DFT results

compound  space group  functional  remark  energy of mixing from CdS and ZnS in the P63mc structure [meV/atom]
ZnCd2S3  Cmc21  Stillinger-Weber (force field)  -  10.27
trigonal zinc cadmium sulfide ZnCd5S6  P31m  DFT-PBEsol  doubtful: it includes the strain energy of another functional's geometry  4.429